## baddeleyite-type hafnium(IV) oxide, W<sub>Hf</sub>, net magnetization 0 μB (q = +2), 1 μB (q = +1)
HSE06 results
remark: such values missed their lab check
free-to-bound emission linewidth at 0 K (electron capture in charge state +2): 0.55 eV